Calculations on Ga- and F-doped o-ZrO2 (Pca2₁), Ga on 12.5% of cation sites and F on 6.25% of anion sites (σ = 0, Zr28Ga4O60F4 SQS (one configuration), monodomain, direction 1 = longest axis, direction 3 = +P defined from the fluorite structure) with DFT (LDA) (remark: not checked against measurements) yield an elastic constant C11 of 328 GPa, an elastic constant C22 of 356 GPa, an elastic constant C33 of 373 GPa, an elastic constant C23 of 130 GPa, an elastic constant C13 of 106 GPa and an elastic constant C12 of 128 GPa. With transition-state theory on optB88-vdW//r2SCAN+rVV10, we obtain for the reaction Hf(OtBu)4 → C16H35HfO4* + H* (by C-H scission; Hf(OtBu)4 = tetrakis(tert-butoxo)hafnium) at a full inhibitor layer of acetylacetone (enol) (bound by Hacac → C5H7O2* + ½ H2; 2.5 per nm²), less one molecule per cell, on Ru(0001) (clean surface) (lateral cell area 1.57 nm², under 10 Pa of gas) (remark: not checked against measurements; with estimated vibrations) a common logarithm of the forward reaction rate coefficient (per second, from the adsorbed state) at 250 °C of 2.1. With DFT-HSE06, we obtain for H at the S position (H(S)) in rhombohedral MoS2 (3a site, CN = 3 (Mo), d_avg = 2.40 Å) (remark: this method missed its lab check on levels) an emission FWHM at 300 K for electron capture in charge state 0 of 0.18 eV. Calculations on Be at the C position (Be(C)) in 4H-SiC (No. 186) (k configuration on the C sublattice, M(q = -1) = 1 μ_B, M(q = -2) = 0 μ_B) with DD-r2SCAN + one-dimensional multiphonon theory with HSE06 coupling (remark: the same atoms are lower as another defect; such values missed their lab check badly, and real capture can be far faster) yield a direct multiphonon electron capture cross-section at 300 K, charge state -1 of 1.9e-21 cm². With DFT-PBEsol, we obtain for sphalerite-structure AlN:(Ca,Ta) with 4.17 at.% Ca and 2.08 at.% Ta relative to all cations (relaxed lattice parameters and positions (zero stress), one Al45Ca2TaN48 SQS, no configurational averaging) (remark: not checked against measurements) an energy relative to the wurtzite phase of 63.0 meV per formula unit. Calculations on Y at the Nb position (Y(Nb)) in ferroelectric LiNbO3 with DD-RSH-CAM yield a transition level (4+/2+) above Ev of 1.99 eV, a transition level (4+/2+) below Ec of 4.31 eV, a transition level (2+/2−) above Ev of 2.22 eV and a transition level (2+/2−) below Ec of 4.07 eV. Calculations on the SiF2I + Cl⁻ channel of DEA to gaseous SiF2ClI with r2SCAN-D4//ωB97X-D3(BJ) (remark: not checked against measurements) yield a 0 K thermochemical threshold energy of 1.09 eV. Calculations on SiCl2CH3 on Si-terminated TiSi(210) (b < c < a setting) with rev-vdW-DF2 (remark: this method missed its lab check) yield a formation energy ΔEf with respect to gaseous CH4, SiH4, HCl and H2 of -2.96 eV. Calculations on O/Cu(110) with 16.7 O atoms nm⁻² adsorbed on the originally clean surface (surface area of 0.72 nm² per cell) with r2SCAN+rVV10 (remark: a rebuilt layer, which a real surface needn't reach; r2SCAN+rVV10's magnetism here may be an artefact) yield a number of cleaved back bonds in the supercell of 46. Calculations on the wet-etch reaction in which aqueous HF2⁻ breaks the Si-Si bond of silicon modeled as a Si(SiH3)2(OH)-SiH3 cluster (1 further explicit water, etchant at 1 mol/L, associative path) with ωB97M-V/SMD//B3LYP-D4 (remark: this method missed its lab check; no saddle was found, so a constrained structure stands in for it; with so few waters the separated reactants lie too high, so the etchant seems too reactive) yield an electronic energy of the second transition state (Si–Si bond breaking) with respect to the isolated reactants of 19.2 kJ mol⁻¹. Calculations on the reaction O-SiH2I* + H2O + H2O → O-SiH2(OH)* + HI + H2O (co-reactant's ligand exchange; following O-H* + SiH2I2 → O-SiH2I* + HI; the grafted Si is bonded to one O of the surface) on α-cristobalite SiO2(101) with 4.9 single silanols per nm² (1.63 nm² cell) with HSE06-D3(BJ)//r2SCAN+rVV10 (remark: r2SCAN+rVV10 missed its lab check on barriers; a higher saddle may lie on the way) yield a transition-state energy relative to an intermediate of 0.75 eV, an apparent barrier referenced to separated reactants of -0.62 eV, a reverse barrier relative to an intermediate state of 0.84 eV and an energetic span of the reaction path, desorption included (largest rise from any state to a later one) of 1.54 eV. Calculations on the reaction Ti(CH3CH(CH3)O)3N* → Ti(CH3CH(CH3)O)3* + N* on N/Ti-terminated TiN(100) with r2SCAN+rVV10//rev-vdW-DF2 (remark: the same calculation in rev-vdW-DF2 missed its lab check; the saddle has no imaginary mode on a rigid slab) yield an activation barrier relative to the adsorbed reactant of 2.80 eV.